formula & space group & case & theory & remark & result & expt. \\
\hline
HfTiSe4 & C2/m & - & LDA & - & density of states within about 0.4 eV of the Fermi level 0.317 states/eV per atom & - \\
IO₂PbSb & I4mm, no. 107 & - & SevenNet-0 (machine-learned potential) & - & volume 22.0 Å³/atom & - \\
tetragonal KNbO₃ & - & - & PBEsol & - & lowest optical phonon at the zone centre (negative if imaginary) -112.7 cm⁻¹; mean electronic relative permittivity 5.755; long-wavelength refractive index (mean over directions) 2.399; birefringence (extraordinary less ordinary index) -0.227 & KNbO3 (Amm2): electronic permittivity = 4.69, refractive index = 2.33 (at 633 nm); KNbO3 (orthorhombic, Amm2): size of the birefringence = 0.1789 (single crystal, at 532 nm) \\
Mn2As & P4/nmm & +3% uniaxial strain along [100] & HSE06 & - & theoretical band gap 0.00 eV & - \\
Rb6OTe2 & Fm-3m & - & N12 & doubtful & static dielectric constant 11.3 & - \\
Ge₂N₈PbSi₃ & R3̄m, no. 166 & - & vdW-DF3-opt1 & - & hole mass (harmonic mean over directions) 0.966 m_e & - \\
Hg₂SSeTe₂Zn₂ & Pm, no. 6 & - & r2SCAN & - & mean distance from the Hg site to its 4 nearest neighbours 2.730 Å & - \\
As₂GaIn₃PSb & Cm, no. 8 & - & rSCAN & - & theoretical band gap 0.00 eV & - \\
GeN₄SiSr₂ & I4̄, no. 82 & - & HSE06 & - & theoretical smallest direct gap 4.861 eV & - \\
Pb₄S₅Zn & R3̄m, no. 166 & - & r2SCAN & without LO-TO splitting & highest zone-center phonon frequency 251 cm-1 & - \\
AuCl₂K & R3̄m, no. 166 & - & HSE06+BSE & - & binding energy of the lowest direct exciton 2.573 eV; refractive index at 589 nm with excitons 1.740 & - \\
Cs₂I₄Mg & I4/mmm, no. 139 & - & PBEsol & - & mean electron effective mass 0.43 m_e & - \\
Sn3TeSe8 & R-3m & - & r²SCAN-L & doubtful: so small a gap may close between the k-points & theoretical band gap 0.03 eV & - \\
Ni9InSb2 & P-3m1 & - & AM05 & - & density of states within about 0.4 eV of the Fermi level 0.677 states/eV per atom & - \\
In₃S₄Ta & I4̄3m, no. 217 & - & LDA & - & lowest optical phonon at the zone centre (negative if imaginary) 19.36 cm⁻¹ & - \\
F₆Li₂Ti & Fm3̄m, no. 225 & - & LDA & - & lowest optical phonon at the zone centre (negative if imaginary) -230.3 cm⁻¹; mean electronic relative permittivity 2.441; long-wavelength refractive index (mean over directions) 1.562; birefringence (extraordinary less ordinary index) 0.000 & - \\